First-principles data

Ni5Ge3 (space group C2/c), -1% biaxial strain in the (100) plane / DFT (PBEsol) / unit-cell parameter a: 10.75 angstrom / length of lattice vector b: 6.592 angstrom / c-axis lattice parameter: 6.225 angstrom / density: 8.927 g cm⁻³ / mean nearest-neighbour distance: 2.350 angstrom / minimum distance from Ge to its nearest neighbors: 2.316 angstrom
Mn₃Co₆Ga₂Si (space group I4/mmm), -0.5% biaxial strain in the (001) plane / DFT (PBEsol) / magnetization M: 1.1 μB/atom
TaCo2 (space group Fd-3m), +1% biaxial strain in the (111) plane / EAM (force field) / strain energy per atom: 2.469 meV atom⁻¹ / direction-averaged in-plane stress σ_ip (positive for tension): 2.989 GPa
ordered InAl₀.₅Ga₀.₅O₃ (space group Cm), +1.6% biaxial strain in the (001) plane / PET-OMAD-S (machine-learned potential) / strain energy per atom: 2.338 meV atom⁻¹ / direction-averaged in-plane stress σ_ip (positive for tension): 2.009 GPa
HfZr3O8 (space group I-42m), +1.5% uniaxial strain along [110], other dimensions held / DFT (PBEsol) / mean nearest-neighbour distance: 2.071 angstrom / minimum distance from Zr to its nearest neighbors: 2.073 angstrom / maximum first-shell bond length around zirconium: 2.095 angstrom
In₂Al₂N₃Sb (space group P3m1) / r²SCAN+D3(BJ) / density of states within about 0.2 eV of the Fermi energy: 0.123 states/eV per atom
Mn₂Te₃ (space group R3̄c), +0.8% biaxial strain in the (0001) plane / DFT (PBEsol) / unit-cell parameter a: 6.712 angstrom / density: 7.349 g cm⁻³ / mean nearest-neighbour distance: 2.643 angstrom / minimum distance from Te to its nearest neighbors: 2.643 angstrom / ε_⊥ (normal to the (0001) plane): -0.517 %
6H-SiC (space group P63mc) / DFT (r2SCAN) / density: 3.225 g cm⁻³ / mean nearest-neighbour distance: 1.885 angstrom / unit-cell parameter a: 3.078 angstrom / c-axis lattice parameter: 15.10 angstrom / minimum Si–neighbor distance d_min: 1.884 angstrom [measured: density = 3.2 g/cm³ (α (6H)), a = 3.073, c = 15.079 Å (6H)]